Calculated properties

When an Al_Ti center (14-fold site) in titanium (space group P6/mmm) (1 in 36) is calculated with r2SCAN+D3(BJ)-ATM, the density of states within about 0.4 eV of the Fermi energy is 0.969 states/eV per atom.